According to HSE, Ga5RhU [P4/mmm] (+1.6% uniaxial strain parallel to [100]) has a density of states within about 0.2 eV of the Fermi level of 0.415 states/eV per atom, an energy relative to the unstrained cell of 1.479 meV/atom and a uniaxial stress, positive in tension of 2.530 GPa. According to GGA-PBEsol, Rh2SrSe6 [P-31m] has a density of states within about 0.2 eV of the Fermi level of 0.397 states/eV per atom, a shear modulus (Hill average) of 23.28 GPa, a Young's modulus (Hill average) of 63.43 GPa, an elastic constant C11 of 118.8 GPa, an elastic constant C12 of 74.12 GPa and an elastic constant C13 of 52.76 GPa. According to GGA-PBEsol, double perovskite CoCa2TeO6 (FM) has a formation energy of -1.97 eV per atom. At the HSE level, Cu2CoLa6Ba3 [P-31c] shows a density of states within about 0.4 eV of the Fermi level of 1.288 states/eV per atom. According to DD-r²SCANH, Al5As4Sb [I-4] has a theoretical smallest direct gap of 2.530 eV. According to PET-MAD-S 1.6 (machine-learned potential), ScKSeTe [R3m] has a volume of 29.2 Å³ per atom. According to vdW-DF-C09, GaZnCo2Ir2Ti2 [P-4m2] has a density of states within about 0.2 eV of the Fermi level of 0.472 states/eV per atom, a spin polarisation near the Fermi level of 56.99 % and a largest spin moment on one atom of 0.492 μB. According to r²SCAN, Co2Pt [Cmcm] (spins 90° spiral) has a magnetic moment of 0.00 μB per atom. At the DFT-LDA level, C28H12F4N4O2S2 [P-1] (at 1 GPa) (remark: doubtful: the gap is so narrow that the bands may be inverted) shows a hole mass (harmonic mean over directions) of 1.082 m_e. At the PET-MAD-S 1.6 (machine-learned potential) level, CsClF2 [P63/mmc] shows a formation energy of -1.81 eV per atom. At the r²SCAN level, Tl3VO4 (thallium(I) orthovanadate) [Imm2] shows a volume of 19.6 Å³ per atom. At the HSE06+D3(BJ) level, P2S2Se [R-3m] shows a volume of 17.7 Å³ per atom. At the GGA-PBEsol level, NiCo5Rh4 [P-6m2] shows a formation energy of 0.08 eV per atom. At the GGA-PBEsol level, AlCd2AgTe4 [I-42m] shows a volume of 32.0 Å³ per atom. At the r²SCAN+SOC level, W3Nb2Ta3 [Immm] shows a theoretical band gap of 0.00 eV. At the r²SCAN+D3(BJ) level, WTiZr2S8 [P-3m1] shows a volume of 20.5 Å³ per atom.